Computed values

Formula	System	Method	Remark	Result
reduced-density amorphous InGaZnO4 (ρ = 4.75 g cm⁻³)	Zn atom (bonded to 3 O; 3.82 Å from the defect) at an O vacancy (charge +2; the missing O was bonded to 3 In and 1 Ga; nearest metals In at 2.0 Å, Ga at 2.2 Å, In at 2.4 Å, In at 2.8 Å and Zn at 3.5 Å)	HSE06 on r2SCAN geometries	such values missed their lab check; a learned potential made the glass	⁶⁷Zn NQCC (C_Q) -48.6 MHz
a-InZnO (In:Zn = 1:3)	Zn atom (bonded to 4 O at 1.97 to 2.06 Å), defect-free, quenched sample 4	r2SCAN	such values missed their lab check; a learned potential made the glass	⁶⁷Zn NQCC (C_Q) 35.6 MHz; asymmetry η_Q of the quadrupole coupling tensor 0.21
a-InZnO (In:Zn = 1:2)	Zn atom (bonded to 4 O; 3.78 Å from the defect) at interstitial H (charge -1; as H on metal; nearest metals Zn at 1.7 Å, Zn at 1.8 Å, In at 2.1 Å, Zn at 3.1 Å and Zn at 3.7 Å)	r2SCAN	such values missed their lab check; a learned potential made the glass; usually not the lowest form at this charge	⁶⁷Zn NQCC (C_Q) -13.0 MHz; asymmetry η_Q of the quadrupole coupling tensor 0.72